First-principles data

gas-phase proton-transfer reaction TaFI<sub>4</sub> + HF → TaF<sub>2</sub>I<sub>3</sub> + HI
functional: ωB97M-V//ωB97X-D3(BJ)
remark: this method missed its lab check on transition metals' reaction enthalpies
ΔH<sub>r</sub>(T = 298 K): -65.9 kJ mol⁻¹
reaction Gibbs energy Δ<sub>r</sub>G at 100 °C and 1 bar: -67.9 kJ mol⁻¹
reaction Gibbs energy Δ<sub>r</sub>G at 200 °C and 1 bar: -69.0 kJ mol⁻¹
reaction Gibbs energy Δ<sub>r</sub>G at 300 °C and 1 bar: -70.2 kJ mol⁻¹
reaction Gibbs energy Δ<sub>r</sub>G at 400 °C and 1 bar: -71.4 kJ mol⁻¹